Compound	Symmetry	Case	Method	Result
YRu3AlSn	P-6m2, no. 187	-	HISS	density of states within about 0.4 eV of the Fermi level 0.517 states/eV per atom
La2GeCl2	R-3m, no. 166	+2.4% biaxial strain in the (0001) plane	r²SCAN+D3(BJ)	mean electron mass 0.48 electron masses
Ni2Pd4Ge3	Amm2	-1% biaxial strain in the (001) plane	r²SCAN	lattice constant a 3.139 Å; lattice constant b 11.74 Å; lattice constant c 6.841 Å; density 10.03 g/cm³; mean distance to the nearest neighbour 2.470 Å; shortest distance from Ni to its first shell of neighbours 2.570 Å
Al3S2	R-3m, no. 166	-	HSE03	density of states within about 0.2 eV of the Fermi level 0.326 states/eV per atom